DFT results

formula  symmetry  method  average partial charge on calcium by Bader partitioning [e]  average partial charge on antimony by Bader partitioning [e]  average partial charge on nitrogen by Bader partitioning [e]
Ca4Sb2N  I4/mmm, No. 139  r2SCAN+rVV10  1.40  -1.84  -1.89